Calculations on C49 hafnium digermanide with r²SCAN yield a formation energy per atom of -0.48 eV/atom.
With SCAN, we obtain for cubic RhCo3 (Pm-3m) (remark: doubtful: it includes the strain energy of another functional's geometry) a formation energy per atom of -0.06 eV/atom.
With GGA-PBEsol, we obtain for Ni3Sn-type InTi3 a formation energy per atom of -0.17 eV/atom.
Calculations on trigonal Ti2W4C3Si3 (P3m1) with DFT-LDA yield a formation energy per atom of -0.24 eV/atom.